According to B2GP-PLYP-D3(BJ)//ωB97X-D3(BJ), the ionizing collision of an electron with a free MoO₂(OH)₂ molecule producing MoO(OH)₂ + O⁺ + 2e (remark: not checked against measurements; a ground state's spin is unsure) has a thermodynamic energy threshold E_thr at 0 K of 20.46 eV.

According to PBE0-D3(BJ)//ωB97X-D3(BJ), the gas-phase electron-impact dissociative ionization e + BF(OH₂) → BF⁺ + H₂O + 2e (remark: not checked against measurements; the neutral has a lower form) has a thermodynamic energy threshold E_thr at 0 K of 10.91 eV.

According to ωB97M-V//ωB97X-D3(BJ), the gas-phase dissociative ionization e⁻ + SO2F → SO2 + F⁺ + 2 e⁻ (remark: not checked against measurements) has a thermodynamic energy threshold E_thr at 0 K of 19.21 eV.

At the ωB97M-V//ωB97X-D3(BJ) level, the gas-phase dissociative ionization e⁻ + Mo(cod)(CO) → Mo(cod)⁺ + CO + 2 e⁻ (cod: 1,5-cyclooctadiene) (remark: not checked against measurements; far from the other functionals; a ground state's spin is unsure) shows a thermodynamic energy threshold E_thr at 0 K of 7.45 eV.